Simulation summary

According to r²SCAN+rVV10, KAlRu₂O₆ (space group Imm2) (under biaxial strain of -0.5% in the (001) plane) (remark: doubtful: the average over energy may be far from the value at the Fermi level itself, and can even change the other way) has a N(E) within ~0.2 eV of E_F of 0.583 states/eV per atom.
According to LDA, FeSbS2Se2 (space group P-6m2) (remark: not the ground state) has a N(E) within ~0.2 eV of E_F of 0.605 states/eV per atom, a spin polarization near the Fermi level of -32.39 % and a largest on-site spin moment of 1.900 μB.
At the PBE level, MgFeO₃ (space group R3̄) shows a N(E) within ~0.2 eV of E_F of 0.595 states/eV per atom, a spin polarization near the Fermi level of -100 % and a largest on-site spin moment of 1.701 μB.
According to PBE, CaZrSn₂Si₂ (space group Imm2) has a N(E) within ~0.2 eV of E_F of 0.534 states/eV per atom.
At the PBEsol level, NaIn (space group Pmmn) shows a N(E) within ~0.2 eV of E_F of 0.368 states/eV per atom.
According to PBEsol, ZrMoC2 (space group P4/mmm) (+2.25% uniaxial strain along [001]) has a N(E) within ~0.2 eV of E_F of 0.430 states/eV per atom, a mean magnitude of the group velocity on the Fermi surface of 6.177 10⁵ m/s, a strain energy of 9.789 meV atom⁻¹ and a uniaxial stress σ (positive in tension) of 11.81 GPa.
At the PBEsol level, Ni2InSb (space group Fm-3m) (at 2 GPa) shows a N(E) within ~0.2 eV of E_F of 0.511 states/eV per atom and a mean magnitude of the group velocity on the Fermi surface of 4.736 10⁵ m/s.
According to PBEsol, MnPdCo2 (space group P4mm) has a N(E) within ~0.2 eV of E_F of 1.266 states/eV per atom, a spin polarization near the Fermi level of -27.18 % and a largest on-site spin moment of 3.248 μB.